Simulation summary

Formula	System	Method	Remark	Result
bixbyite La2O3	point defect Si_{O}	r2SCAN with HSE06 band edges	r2SCAN misplaces the host's 4f levels; an unsure finite-size correction; the host's gap may be too narrow; the carriers probably lie mostly on the host's atoms	ε(6+/5+) − Ev 2.39 eV; Ec − ε(6+/5+) 2.54 eV; ε(4+/3+) − Ev 3.16 eV; Ec − ε(4+/3+) 1.76 eV
La-doped m-Hf0.5Zr0.5O2 (space group P21/c), 6.25 cat.% La, with 1.56% compensating and 1.56% uncompensated vacancies on the O sites	cell and ions relaxed to zero stress, single Hf15Zr15La2O62 SQS cell	LDA	not checked against measurements	relative energy with respect to the ferroelectric Pca2_1 phase -14.3 meV per formula unit
amorphous In-Ga-Zn oxide (In:Ga:Zn = 3:1:1)	O atom (bonded to 2 In, 1 Ga and 1 Zn; 3.50 Å from the defect) at interstitial H (charge +1; as a hydroxyl; nearest metals Ga at 2.4 Å, In at 2.6 Å, Ga at 2.6 Å, In at 2.9 Å and In at 2.9 Å)	LAK on r2SCAN geometries	such values missed their lab check; a learned potential made the glass	NQCC C_Q for ¹⁷O 3.00 MHz
lone Nb adatom at a square-microfaceted A step on Ru(0001)	-	PBEsol	the same calculation in r2SCAN+rVV10 missed its lab check on metal adatoms	Ead at the lower side of the step edge (isolated-atom reference, negative = stable) -8.586 eV
C-type Y2O3	point defect Ni_{Y}, net charge -2, electron spin 1/2, host Y site with 6 bonds to O averaging 2.28 Å, symmetry close to C1	HSE06	-	N↑ − N↓ summed over all Ni atoms 1.02 electrons; N↑ − N↓ summed over all O atoms 0.01 electrons; N↑ − N↓ summed over all Y atoms -0.03 electrons
Ir(C2H4)Cp adsorbed on Ir(211) precovered with 4.4 CO per nm²	surface cell area 1.82 nm²	r2SCAN+rVV10//rev-vdW-DF2	the same calculation in rev-vdW-DF2 missed its lab check on clean surfaces	formation energy (reference species: Ir(s), CH4(g), H2(g)) 5.80 eV
HfSSe stacked AbC CaB on a ZrS2 layer, its Se side down and S side up (Se-Hf-S)	stacking order: bottom → top, anions: uppercase, in-plane lattices: strained to match	LDA	not checked against measurements	ΔE relative to AbC AbC stacking 80.11 meV per unit cell; interlayer distance between facing atomic planes 3.415 Å; Δφ (electrostatic potential in vacuum, above minus below) 151.8 mV
InAs (001) (beta2(2x4) reconstruction, otherwise clean)	reaction Cl* → Cl(g) (desorption of a radical) at a surface As atom, a neighbouring As bears nothing, the dimer is a top one, 2.96 nm² cell	r2SCAN+rVV10	not checked against measurements	E_des 2.05 eV
a-InGaZnO4 (cooling rate 3 K/ps)	In atom (neighbours O at 2.05, 2.14, 2.15, 2.15 and 2.31 Å; nearest metal Zn at 2.97 Å; 2.11 Å from the defect) with the most spin in its sphere at an O vacancy with one H 2.5 Å away (charge 0; as H on metal; the missing O was bonded to 3 In; the metals nearest to the vacant site are In at 2.1 Å, In at 2.1 Å, In at 2.2 Å, Zn at 2.9 Å and Ga at 3.5 Å)	r2SCAN	not checked against measurements; a learned potential made the glass; it may ionize in a larger cell; this method's Ga and In couplings were 30 to 70% too small in two measured radicals; the isotropic part lacks core polarization; this form is never the stable one in HSE06	isotropic hyperfine parameter a for In-115 1143 MHz; principal value of A(¹¹⁵In) with the smallest magnitude 1098 MHz; intermediate-magnitude principal value of the ¹¹⁵In hyperfine tensor 1100 MHz; ¹¹⁵In hyperfine interaction along the principal axis of strongest coupling 1230 MHz
α-Al2O3	point defect Ca_{Al}, charge +1, spin 1, about C1 symmetry, nucleus: O with 3 Al at 1.87 to 1.96 Å, 1 O at 2.13 Å and 1 Ca at 2.16 Å, 2.13 Å from the atom with the most spin	DD-PBE0 on HSE06 geometries	-	Fermi contact hyperfine coupling a_iso of ¹⁷O -36.4 MHz; ¹⁷O anisotropic HFCC A_aniso (A∥ = A_iso + 2A_aniso) -40.1 MHz; electric quadrupole interaction constant eQV_zz/h of O-17 -7.82 MHz; spin-up minus spin-down electron count in the atom's Voronoi cell 0.481 electrons
bare Nb(110) substrate	ordered monolayer of the amine C4H11N (R-NH2 → RNH2*, R = butyl), coverage 3.72 molecules nm⁻², 2 per surface cell	rev-vdW-DF2	not checked against measurements	ΔE_rxn per molecule (vs uncoated surface + gas, negative if favourable) -1.22 eV; SAM formation energy per area vs the unfunctionalized surface and gas-phase precursor (favorable when negative) -4.5 eV/nm²; work function of the bare surface 4.68 eV
AlN(10-10) with all Al on-top sites singly occupied by OH and all N on-top sites by H	band of the bend of OH bonded to Al and Hf (the higher in wavenumber of 2 such; one mode per cell) at the reacting site after the step O-H* + Hf(NMe2)4 → O-Hf(NMe2)3* + HNMe2, cell area 0.9 nm²	rev-vdW-DF2	the product may have lower forms	harmonic vibrational frequency 1033 cm-1
rock-salt MgO	B_{Mg}-Va_{O} complex, charge +1, atom: B with 2 O at 1.43 Å and 3 Mg at 2.37 to 2.45 Å, part of the defect	PBEsol ΔSCF on r2SCAN geometries	such values missed their lab check, which had only other elements	B 1s core-level binding energy shift relative to substitutional B on the Mg site in charge state +1 -1.81 eV
OH-terminated amorphous SiO2 (4.1 OH nm⁻²)	band of the Si-O stretch of OH bonded to Si (mixed with the symmetric Si-O stretch of OH bonded to Si; motion of the slab's own bonds; the 3rd highest in wavenumber of 3 such; one mode per cell) at the reacting site after the step O-H* + SiMe3Cl → O-SiMe3* + HCl, cell area 1.5 nm²	PBEsol	one small patch, and a learned potential made the glass; the product may have lower forms	average length of the bonds undergoing the stretching vibration 1.642 Å
Pca2₁ Hf0.5Zr0.5O2 with 3.12% La on cation sites and 1.56% H on anion sites	cell and ions relaxed to zero stress, single Zr16Hf15LaO63H SQS cell	r2SCAN+rVV10	-	mean net Bader charge of La 2.12 e; mean net Bader charge of Hf 2.73 e; mean net Bader charge of Zr 2.69 e; mean net Bader charge of O -1.35 e; mean net Bader charge of H -0.62 e
otherwise H-covered 4H-SiC(0001)	reaction N2(g) → N2* (addition to dangling bonds; one N atom bonds to each site) at two neighbouring top atoms (bare Si and bare Si), 0.98 nm² cell	RPBE//r2SCAN+rVV10	r2SCAN+rVV10 missed its lab check on barriers; a spin crossing wasn't calculated; its electronic state is in doubt	highest minimum-to-saddle barrier 0.22 eV